{"compound": "CaPdSeO6", "space_group": "P312, #149", "method": "DFT-r2SCAN", "remark": "signs depend on the cell's orientation", "e14 coefficient [C m⁻²]": 0.07, "e22 coefficient [C m⁻²]": -0.27}
{"compound": "Mg2SeS", "space_group": "P-4m2", "method": "DFT-r2SCAN", "remark": "signs depend on the cell's orientation", "e15 coefficient [C m⁻²]": 0.26, "e31 coefficient [C m⁻²]": 0.26}
{"compound": "CuPt-ordered InGaP2", "space_group": "R3m, #160", "method": "DFT-r2SCAN", "remark": "signs depend on the cell's orientation", "e15 coefficient [C m⁻²]": 0.03, "e22 coefficient [C m⁻²]": 0.09, "e31 coefficient [C m⁻²]": 0.03, "e33 coefficient [C m⁻²]": -0.09}
{"compound": "Si2BP", "space_group": "I-42d, #122", "method": "DFT-r2SCAN", "remark": "signs depend on the cell's orientation", "e14 coefficient [C m⁻²]": 0.19, "e36 coefficient [C m⁻²]": 0.22}
{"compound": "Cu2BeSiS4", "space_group": "I-42m, #121", "method": "DFT-r2SCAN", "remark": "signs depend on the cell's orientation", "e14 coefficient [C m⁻²]": -0.11, "e36 coefficient [C m⁻²]": 0.03}
{"compound": "YAsS3", "space_group": "Ama2, #40", "method": "r2SCAN+rVV10 and r2SCAN", "remark": "signs depend on the cell's orientation", "e15 coefficient [C m⁻²]": -0.07, "e24 coefficient [C m⁻²]": 0.15, "e31 coefficient [C m⁻²]": 0.27, "e32 coefficient [C m⁻²]": -0.19, "e33 coefficient [C m⁻²]": -0.13}
{"compound": "barium titanium oxide (Ba2Ti11O24)", "space_group": "P1, #1", "method": "DFT-r2SCAN", "remark": "signs depend on the cell's orientation", "e11 coefficient [C m⁻²]": 0.18, "e12 coefficient [C m⁻²]": 0.05, "e13 coefficient [C m⁻²]": -0.35, "e14 coefficient [C m⁻²]": -0.38, "e15 coefficient [C m⁻²]": -0.35, "e16 coefficient [C m⁻²]": 0.10}
{"compound": "calcium bismuth tin oxide (CaBi2SnO6)", "space_group": "R3, #146", "method": "DFT-r2SCAN", "remark": "signs depend on the cell's orientation", "e11 coefficient [C m⁻²]": -1.19, "e14 coefficient [C m⁻²]": -1.23, "e15 coefficient [C m⁻²]": -2.26, "e22 coefficient [C m⁻²]": -2.14, "e31 coefficient [C m⁻²]": -2.72, "e33 coefficient [C m⁻²]": -2.17}
{"compound": "manganese scandium tin oxide (MnSc2SnO6)", "space_group": "R3, #146", "method": "r2SCAN+U and HSE06", "remark": "signs depend on the cell's orientation", "e11 coefficient [C m⁻²]": -0.09, "e14 coefficient [C m⁻²]": 0.14, "e15 coefficient [C m⁻²]": 0.10, "e22 coefficient [C m⁻²]": 0.04, "e31 coefficient [C m⁻²]": -0.26, "e33 coefficient [C m⁻²]": -0.03}
{"compound": "InGeWO6", "space_group": "P4_2nm, #102", "method": "r2SCAN+U and HSE06", "remark": "signs depend on the cell's orientation", "e15 coefficient [C m⁻²]": 0.48, "e31 coefficient [C m⁻²]": 0.03, "e33 coefficient [C m⁻²]": -0.42}
{"compound": "NiW3(PO4)6", "space_group": "P1, #1", "method": "r2SCAN+U and HSE06", "remark": "signs depend on the cell's orientation", "e21 coefficient [C m⁻²]": 0.14, "e22 coefficient [C m⁻²]": -0.11, "e23 coefficient [C m⁻²]": -0.07, "e24 coefficient [C m⁻²]": 0.21, "e25 coefficient [C m⁻²]": -0.01, "e26 coefficient [C m⁻²]": -0.06}
{"compound": "C3H4AgN3", "space_group": "Pna2_1, #33", "method": "r2SCAN+rVV10 and r2SCAN", "remark": "signs depend on the cell's orientation", "e15 coefficient [C m⁻²]": 0.05, "e24 coefficient [C m⁻²]": -0.13, "e31 coefficient [C m⁻²]": 0.12, "e32 coefficient [C m⁻²]": -0.10, "e33 coefficient [C m⁻²]": -0.08}
{"compound": "BaCrAsO6", "space_group": "P312, #149", "method": "r2SCAN+U and HSE06", "remark": "signs depend on the cell's orientation", "e14 coefficient [C m⁻²]": 0.01, "e22 coefficient [C m⁻²]": -0.06}
{"compound": "bismuth iron aluminum oxide (Bi4FeAl7O18)", "space_group": "P2, #3", "method": "r2SCAN+U and HSE06", "remark": "signs depend on the cell's orientation", "e34 coefficient [C m⁻²]": 0.04, "e36 coefficient [C m⁻²]": -0.04}
{"compound": "nickel vanadium oxide (NiV3O8)", "space_group": "P1, #1", "method": "r2SCAN+U and HSE06", "remark": "signs depend on the cell's orientation", "e31 coefficient [C m⁻²]": 0.61, "e32 coefficient [C m⁻²]": 0.23, "e33 coefficient [C m⁻²]": 1.09, "e34 coefficient [C m⁻²]": -0.31, "e35 coefficient [C m⁻²]": 0.06, "e36 coefficient [C m⁻²]": 0.17}
{"compound": "Sn4TeS3", "space_group": "Pm, #6", "method": "r2SCAN+rVV10 and r2SCAN", "remark": "signs depend on the cell's orientation", "e31 coefficient [C m⁻²]": 0.00, "e32 coefficient [C m⁻²]": 0.00, "e33 coefficient [C m⁻²]": -0.79, "e35 coefficient [C m⁻²]": 0.26}